r²SCAN + a Boltzmann size-effect model predicts that MoPt in Pmma ((101) top surface, current along [010], single crystal with fully diffuse surfaces) (remark: not checked against measurements; its bulk resistivity comes from a calculation that missed its lab check) has a thin-film resistivity at 295 K and 5 nm thickness of 17.6 uOhm cm, a thin-film resistivity at 295 K and 10 nm thickness of 15.7 uOhm cm and a thin-film resistivity at 295 K and 20 nm thickness of 14.6 uOhm cm. B2GP-PLYP-D3(BJ)//ωB97X-D3(BJ) predicts that the electron-induced heterolytic cleavage LaBr3 → LaBr2⁺ + Br⁻ in the gas phase (remark: not checked against measurements) has an Eth (thermochemical, 0 K) of 7.34 eV. RPBE on rescaled rev-vdW-DF2 geometries gives Pt_Ti in Al3Ti(110) (Al-terminated, site depth 1.3 Å) (remark: the same calculation in rev-vdW-DF2 missed its lab check on pure metals) an E_f(Pt_Ti) with respect to solid Pt and Ti of -0.22 eV and a segregation energy relative to the equivalent site 4.0 Å below the surface (negative if this site is favored) of 0.16 eV. DFT-r2SCAN gives a Ga atom (bonded to 4 O at 1.81 to 1.88 Å) (the highest in coupling of 4 such) in low-density a-InGaZnO4 (ρ = 5.24 g/cm³) (pristine structure from quench run 3) (remark: such values missed their lab check; a learned potential made the glass; the sign means little, as η is near 1) a NQCC C_Q for Ga-71 of 14.4 MHz and an asymmetry parameter η of the electric field gradient tensor of 0.91. PBE0-D3(BJ)//ωB97X-D3(BJ) gives the gas-phase dissociative electron attachment e⁻ + GeH2Ph → GeHPh + H⁻ (remark: not checked against measurements) an Eth (thermochemical, 0 K) of 1.72 eV. transition-state theory on optB88-vdW//r²SCAN+rVV10 gives bis(ethylcyclopentadienyl)ruthenium adsorbed on a full inhibitor layer of aniline (bound by aniline + OH* → C6H6N* + H2O; 4.5 per nm²) on amorphous Al2O3 with 7.2×10¹⁴ OH/cm² (surface cell area 1.11 nm²) (remark: not checked against measurements; one patch of a glass that a learned potential made; the slab has a lower form; with estimated vibrations) an activation energy for molecular desorption from the Arrhenius equation at 250 °C of 0.77 eV, a log10 of the rate coefficient for molecular desorption in s⁻¹ at 150 °C of 9.1, a log10 of the rate coefficient for molecular desorption in s⁻¹ at 250 °C of 10.9 and a log10 of the rate coefficient for molecular desorption in s⁻¹ at 350 °C of 12.0. DFT-PBEsol gives a SrTiO3–SrSnO3 perovskite superlattice with (111) orientation (P21/c symmetry, alternating blocks of 1 and 1 cation planes, mechanically free) (remark: not checked against measurements) a calculated bandgap of 3.15 eV. PBEsol on r²SCAN+rVV10 geometries predicts that a shorted capacitor of monoclinic (P21/c) ZrO2 (001) between W(110) electrodes (8 cation planes thick, clamped to the polar phase's lattice, twofold axis a along the polar phase's long axis, bcc W strained to fit the film, abrupt single-domain model) (remark: not checked against measurements) has a total energy referenced to the corresponding polar-phase capacitor of -19 meV per formula unit and a part of the energy relative to the polar capacitor that comes from the two interfaces and the field of 0.25 J/m².